| compound | space group | system | theory | remark | result |
|---|---|---|---|---|---|
| CuAg₃Cd₂Si₂Te₈ | C2, #5 | - | PET-OMat-S (machine-learned potential) | - | bulk modulus 41 GPa |
| IrAsTe | Pmn2₁, #31 | - | vdW-DF-cx | - | calculated gap between filled and empty levels 0.000 eV |
| Na2SnGeF4Br2 | Pm | - | rev-vdW-DF2 | doubtful: it includes the strain energy of another functional's geometry | energy of mixing from NaSnF2Br and NaGeF2Br in the P21/m structure 3.047 meV/atom |
| MoRu2Si | P4/mmm | (110) surface, 8.1 Å film | r2SCAN | - | work function 4.62 eV |
| CsNaPH | P3m1 | (11-20) surface, 10.2 Å film | PBEsol | - | electron affinity 1.99 eV |
| ZrNbCo₄ | F4̄3m, #216 | W_{Zr} center, 1 out of 4 | HSE03 | - | density of states within about 0.4 eV of the Fermi level 0.599 states/eV per atom; spin polarisation near the Fermi level 31.13 %; net spin moment of the cell 24.11 μB; largest spin moment on one atom 1.886 μB |
| CsLiHgF6 | P312 | (11-20) surface, 10.9 Å film | LDA | doubtful: it includes the strain energy of another functional's geometry | surface energy 0.37 J/m2 |
| Ag₃InAl₂Se₆ | I4̄, #82 | Pb_{Al} center (site 3 of 3), 1 out of 4 | r2SCAN | - | calculated widest gap near the Fermi level 0.971 eV; calculated gap between filled and empty levels 0.000 eV |